- MoTiS4 (space group P-6m2, hexagonal), neutral Mo-on-Ti antisite (Mo_Ti), supercell size: 24 atoms, reference: pure elements: PBE+D3(BJ) defect formation energy 1.4 eV
- GaSe, 2D slab: HSE06 computed largest spacing between adjacent energy levels near the Fermi level 2.653 eV, computed energy gap between occupied and unoccupied states 2.653 eV
- Zn2MgTe3, (100) slab, ~11 Å thick ({110} of the parent cubic lattice), outermost Te replaced by Se: r²SCAN+D3(BJ) computed band-gap energy 2.1 eV
- ordered GaSe0.5S0.5 (space group P3m1, trigonal), 2D slab, 4L: r²SCAN+D4 ionization potential 5.6 eV
- HfZrO4 (space group Pc), (010) surface, 10.5 Å film: rev-vdW-DF2 ionization potential 7.4 eV
- 1T'-TaTe2(010) (space group C2/m, monoclinic), d_slab = 3.6 Å: PBEsol (remark: doubtful) work function φ 4.7 eV
- ordered Sc0.5Al0.5N (space group R-3m, rhombohedral), Hg incorporated on the Al sublattice (Hg_Al), 1 of 8 replaced: LDA computed energy gap between occupied and unoccupied states 0.000 eV, computed largest spacing between adjacent energy levels near the Fermi level 0.310 eV
- Al2NiMn(110) (space group P4/mmm, tetragonal), d_slab = 3.9 Å: PBE total magnetic moment per atom 0.6 μB/atom
- alpha-Ga2O3(0001) (space group R-3c, rhombohedral), d_slab = 4.5 Å: LDA (remark: doubtful: it includes the strain energy of another functional's geometry) surface energy σ 1.3 J/m^2
- MoSTe (space group Cm, monoclinic), vanadium incorporated on the Mo sublattice (site 1 of 3), 1 of 9 replaced: PBE+D3(BJ) unit cell dimension a 13.16 Å, b 3.341 Å, unit-cell parameter c 9.859 Å, average distance from the dopant site to its 6 nearest neighbors 2.606 Å, volume change per atom -1.240 %
- Ga3P2As(11-20) (space group P3m1, trigonal), d_slab = 7.8 Å: r²SCAN ionization potential 5.4 eV
- Al7Mo (space group Pm-3), neutral H interstitial, 32-atom cell: PBEsol largest atomic shift in the host crystal 0.210 Å
- GeSi2N4 (space group Pm), C substituting for N (site 4 of 8), 1 in 16: PBE net spin magnetic moment per cell 1 Bohr magnetons, maximum site-projected spin moment 0.365 Bohr magnetons
- Sn2CuAu (space group P3m1, trigonal), Ag incorporated on the Cu sublattice (Ag_Cu) (site 3 of 3), 1 of 9 replaced: MACE-MPA-0 (machine-learned potential) substitution energy E_sub 0.2 eV
- PtSSe (space group C2/m): rev-vdW-DF2 avg. interlayer spacing 4.954 Å
- Zn2MgO3 (space group P3m1, trigonal), neutral vacancy on the Zn sublattice (V_Zn) (site 2 of 4), supercell size: 36 atoms, reference: pure elements: PBEsol defect formation energy 5.6 eV
- Bi2MnTe4 (space group R-3m, rhombohedral), 2D slab, 2L: PBE+D3(BJ) ionization potential 4.6 eV
- Mo4S3Te5 (space group Cm), Cl substituting for S (site 3 of 3), 1 in 6: rVV10 (remark: doubtful) net spin magnetic moment per cell 0.244 Bohr magnetons, maximum site-projected spin moment 0.057 Bohr magnetons
- ordered Ge0.125Si0.875 (space group R3m, rhombohedral), neutral O in an interstitial position (O_i), 32-atom supercell: HSE06 computed largest spacing between adjacent energy levels near the Fermi level 1.097 eV, computed energy gap between occupied and unoccupied states 1.097 eV
- MgIn2S4 (space group I41/amd), As substituting for S, 1 in 16: LDA (remark: doubtful) net spin magnetic moment per cell 0.221 Bohr magnetons, maximum site-projected spin moment 0.054 Bohr magnetons
- HgCdSSe (space group R3m, rhombohedral), neutral native Cd interstitial (Cd_i), supercell size: 28 atoms, reference: pure elements: PBEsol defect formation energy 1.4 eV
- MoSSe (space group P-6m2, hexagonal), neutral vacancy on the Mo sublattice (V_Mo) (next to 6 S), 24-atom simulation cell, +0.8% equibiaxial strain parallel to (0001): PBE+D3(BJ) average outward movement of the atoms coordinating the defect site 0.034 Å, largest atomic shift in the host crystal 0.056 Å
- GaZn2Ni3 (space group P4/mmm, tetragonal): MACE-MPA-0 (machine-learned potential) GH 43.09 GPa, VRH Young's modulus 117.7 GPa, elastic tensor component C11 197.2 GPa, elastic tensor component C12 98.55 GPa, elastic tensor component C13 141.5 GPa, elastic tensor component C33 151.1 GPa
- In3GaO6 (space group R3), W substituting for In (site 3 of 3), 1 in 12: PBE unit cell dimension a 5.485 Å, unit-cell parameter c 14.52 Å, average distance from the dopant site to its 6 nearest neighbors 2.026 Å, volume change per atom 1.615 %
- ordered Hf0.25Zr0.75C (space group Pm-3m, cubic), neutral Zr-on-Hf antisite (Zr_Hf), 32-atom supercell: r²SCAN average outward movement of the atoms coordinating the defect site 0.014 Å, largest atomic shift in the host crystal 0.014 Å
- Nb2CN(11-20) (space group R-3m, rhombohedral), d_slab = 9.4 Å: PBEsol work function φ 3.8 eV
- AlFeMo (space group I4mm, tetragonal): MACE-MPA-0 (machine-learned potential) (remark: without LO-TO splitting) highest optical phonon frequency at Γ 279 1/cm
- MgCdS2 (space group P3m1), (11-20) surface, 8.2 Å film: WC (remark: doubtful: it includes the strain energy of another functional's geometry) surface energy σ 0.5 J/m^2
- Sc2In2AlN5 (space group R3m), neutral Al-on-In antisite (site 1 of 2), 40-atom cell, from the pure elements: PBEsol defect formation energy -2.3 eV
- Au2Sc4LiNaO8 (space group P-1, triclinic): SevenNet-l3i5 (machine-learned potential) GH 32.17 GPa, VRH Young's modulus 87.65 GPa, highest phonon frequency at q = 0 for the cell used in the calculation 612.1 1/cm, ΔE_mix vs. C2/m NaSc2AuO4 and C2/m LiSc2AuO4 4.658 meV atom⁻¹
- ordered Sc2Se0.5Te2.5, 2D slab: r²SCAN ionization potential 5.5 eV
- HfOS(001) (space group P2_13, cubic), d_slab = 11.3 Å: r²SCAN+rVV10 computed direct gap Eg,dir 2.496 eV